First-principles data

Within r2SCAN+rVV10, CrO6W (C2/m) is found to have an elastic shear modulus of 42 GPa and a Young's modulus of 94 GPa.
Au11Cu2K3 (C2/m) was studied in r²SCAN, where its elastic shear modulus equals 29 GPa and its Young's modulus equals 78 GPa.
Within r2SCAN+rVV10, As3Ba3In (Pnma) is found to have an elastic shear modulus of 20 GPa and a Young's modulus of 50 GPa.
LuO3Y (P63/mmc) was studied in r2SCAN+rVV10, where its elastic shear modulus equals 67 GPa and its Young's modulus equals 177 GPa.
CoMn2O8V3 (R-3m) was studied in r²SCAN, where its elastic shear modulus equals 48 GPa and its Young's modulus equals 131 GPa.
Ca5In2Te6 (R-3m) was studied in r²SCAN, where its elastic shear modulus equals 24 GPa and its Young's modulus equals 59 GPa.
MgNiO6Y2 (P21/c) was studied in r2SCAN+U, where its elastic shear modulus equals 99 GPa and its Young's modulus equals 250 GPa.
Within r2SCAN+rVV10, Br2Cl4KPbRbSn (P21/m) is found to have an elastic shear modulus of 9 GPa and a Young's modulus of 25 GPa.
Sr3Hf2Ta2N8 (C2/m) was studied in r²SCAN, where its elastic shear modulus equals 117 GPa and its Young's modulus equals 285 GPa.
HfTiNb2C4 (Cmmm) was studied in r²SCAN, where its elastic shear modulus equals 210 GPa and its Young's modulus equals 506 GPa.
B10N4O9 (Amm2) was studied in r²SCAN, where its elastic shear modulus equals 39 GPa and its Young's modulus equals 91 GPa.
As5Cd6I5Si2 (C2) was studied in r2SCAN+rVV10, where its elastic shear modulus equals 16 GPa and its Young's modulus equals 42 GPa.